1. molybdenum indium oxide (MoInO4) (P21/c), (001) face, 7.3-Å-thick slab: PBEsol valence band maximum below the vacuum level 6.26 eV
2. Zn2InAl3O8 (R-3m), Cd substituting for In, 1 in 4: r2SCAN total magnetic moment per cell 1 μB, maximum site-projected spin moment 0.116 μB
3. PdCoIn4 intermetallic (P4/mmm): MS-B86bl mean density of states in a window of roughly ±0.4 eV centred on E_F 0.590 states/eV per atom
4. titanium zinc nitride (Ti3Zn2N) (P4132), (001) face, 5.1-Å-thick slab: HSE06 calculated energy gap 0.00 eV
5. Ca2GeN4Si (I-4), Ga substitutional on Si (GaSi), 1/4 substitution: r2SCAN substitutional energy 3.99 eV
6. ordered PbSe0.6Te0.4 (Immm), (010) face, 12.5-Å-thick slab: SCAN+rVV10 (remark: doubtful: it includes the strain energy of another functional's geometry) surface energy γ 0.26 J/m^2
7. platinum indium phosphide (Pt4InP) (P4/mmm), neutral Pt vacancy (VPt), 24 atoms/cell: PBEsol mean density of states in a window of roughly ±0.4 eV centred on E_F 0.340 states/eV per atom
8. Nb3Mo intermetallic (Fm-3m), vanadium substitutional on Mo, 1/8 substitution: AM05 (remark: doubtful: it includes the strain energy of another functional's geometry) substitutional energy 0.40 eV
9. calcium platinum hydride (CaPtH4), film, in (001) orientation,, roughly 10 angstroms thick, using the ordered phase's crystallographic axes, outermost hydrogen atoms replaced by bromine: TM work function Φ 3.35 eV
10. Al7As4P3 (P1), Ge substitutional on As (GeAs) (site 4 of 4), 1/8 substitution: optB86b-vdW (remark: doubtful: it includes the strain energy of another functional's geometry) substitutional energy 1.76 eV
11. Al2BCu4InS8 (C2): PBEsol+D3 reciprocal of the direction-averaged inverse hole effective mass 0.728 m_0
12. Ca2MnO4, (010) film, about 14 Å thick (on the ordered crystal's own axes): TASK net magnetization 0.43 μB per atom
13. Ba2Cu3BiO6 (P4/mmm): MACE-MPA-0 (machine-learned potential) wavenumber of the lowest-lying optical phonon at the Brillouin zone centre (negative if imaginary) 41.93 1/cm
14. ZrNbNiP (P21/m), neutral Zr vacancy, 32-atom cell, from the pure elements: PBEsol E_form 4.32 eV
15. MnFe5Pd3Ni3 (Cm), neutral Ni vacancy (site 3 of 3), 36-atom cell: r2SCAN mean density of states in a window of roughly ±0.4 eV centred on E_F 0.638 states/eV per atom, DOS spin polarization near E_F -59.01 %, total magnetic moment per cell 65.47 μB, maximum site-projected spin moment 3.954 μB
16. Rh4InSn6 intermetallic (I-42m), (100) face, 10.3-Å-thick slab: PBEsol mean density of states in a window of roughly ±0.2 eV centred on E_F 0.450 states/eV per atom